Calculated properties

Al₃AgLa₂ (space group P6₃/mmc) by r²SCAN -> reflectance at 450 nm 59 %, reflectance at 550 nm 63 %, reflectance at 633 nm 61 %, reflectance at 650 nm 61 %
Li2La2Rh4B (space group I4/mmm) by r²SCAN -> 5d-projected electron count per La site in the occupied bands 2.3, La 5d-band center vs. EF (occupied states) -2.61 eV, 4f-projected electron count per La site in the occupied bands 0.3, La 4f-band center vs. EF (occupied states) -1.95 eV, 4d-projected electron count per Rh site in the occupied bands 8.4, Rh 4d-band center vs. EF (occupied states) -2.43 eV